formula	symmetry	case	method	remark	net spin moment of the cell [μB]	largest spin moment on one atom [μB]
Ti2V2GaS8	Imm2	Sn_Ti, 1 in 4	HSEsol	doubtful: the run may have ended in a false, metastable or unconverged electronic or spin state	6	1.898